compound, symmetry, theory, remark, E − E(I4̄2m ordering) [meV/atom]
In₄PAsSb₂, C2, GGA-PBEsol, -, -18.45
MgGa₂SnN₄, Pmm2, MS2, doubtful: it includes the strain energy of another functional's geometry, 42.10
LiNaAl₂Se₄, Amm2, r²SCAN, -, 6.381
Cu₂InAlSe₄, Ama2, WC, doubtful: it includes the strain energy of another functional's geometry, 30.45